PBEsol (partly with r²SCAN force constants) + T-matrix and Boltzmann transport gives a Sn atom occupying a C lattice site (Sn(C)) in 3C-SiC (defect charge +3, spin moment 3 μB, phonon-electron scattering not included) (remark: the same calculation in r2SCAN missed its lab check on dopants that give free carriers; the defect's scattering is probably a little low; leaves out scattering by the defect's spin or reorientation; may not be converged in the phonon mesh; from a small supercell, whose images affect the defect strongly) a concentration of defects at which the phonon thermal conductivity at 300 K falls by 10% of 2.7e+18 per cm³ and a concentration of defects at which the phonon thermal conductivity at 300 K falls by 50% of 4.1e+19 per cm³.